First-principles data

Within DFT-PBEsol, BaCaTi2O6 (Amm2) is found to have a calculated smallest direct gap of 2.608 eV. hexagonal Ta3FeS6 (P6322) (under uniaxial strain of -1.5% in the [0001] direction, other dimensions fixed) was studied in DFT-r2SCAN, where its net magnetic moment equals 0.09 μB per atom. Within DFT-PBEsol, tetragonal Ba2CaWO6 (barium calcium tungstate) (I4/m) (ε_biax = -4.5% in the (110) plane) is found to have an energy relative to the unstrained cell of 58.06 meV/atom and a mean in-plane stress, positive in tension of -15.23 GPa. monoclinic HfZrS4 (C2/m) was studied in PBE+D3(BJ), where its shortest distance from Hf to its first shell of neighbours equals 2.534 Å and its longest distance from Hf to its first shell of neighbours equals 2.538 Å. Within DFT-PBE, trigonal ZnAl2 (P-3m1) (ε_biax = -1% in the (0001) plane) is found to have a calculated band gap of 0.00 eV. Within revPBE, VRe2Sn (Ama2) is found to have a density of states at the Fermi level of 0.838 states/eV per atom. Within rev-vdW-DF2, monoclinic WCr3O12 (Pm) (ε_biax = +1.2% in the (001) plane) is found to have a calculated smallest direct gap of 1.247 eV. monoclinic Ga4Al2SbPAs4 (C2) (ε_biax = +1% in the (001) plane) was studied in DFT-PBEsol, where its hole mass (harmonic mean over directions) equals 0.108 m_e, its energy relative to the unstrained cell equals 1.456 meV/atom and its mean in-plane stress, positive in tension equals 1.053 GPa.